First-principles data

According to DFT-HSE06, monoclinic Li2Fe(CO3)2 (P21/c, monoclinic) has a max. abs. magnetic moment per Fe atom (within atomic spheres) of 3.45 μB. According to DFT-HSE06, Cu3Mg(OH)6Cl2 (P-3m1) has a max. abs. magnetic moment per Cu atom (within atomic spheres) of 0.76 μB.